When a complex of an interstitial fluorine atom and substitutional carbon in Si (charge 0, spin 1/2, about Cs symmetry, nucleus: Si with 4 Si at 2.35 to 2.41 Å, 4.17 Å from the atom with the most spin, mean of 2 alike) is calculated with r2SCAN on HSE06 geometries (remark: this charge is never the stable one; probably depends on the cell's size; the isotropic part lacks core polarization), the ²⁹Si Fermi contact term is -26.7 MHz and the ²⁹Si anisotropic hyperfine parameter b (with A∥ = a + 2b) is -0.38 MHz. When an interstitial cobalt atom in 4H-CSi [P6₃mc, no. 186] (4H polytype, charge +1, spin 1, about C3v symmetry, nucleus: Si with 4 C at 1.88 to 1.90 Å, 3.78 Å from the atom with the most spin, mean of 3 alike) is calculated with DD-PBE0 on HSE06 geometries (remark: the isotropic part lacks core polarization), the ²⁹Si Fermi contact term is -7.08 MHz and the ²⁹Si anisotropic hyperfine parameter b (with A∥ = a + 2b) is -0.74 MHz.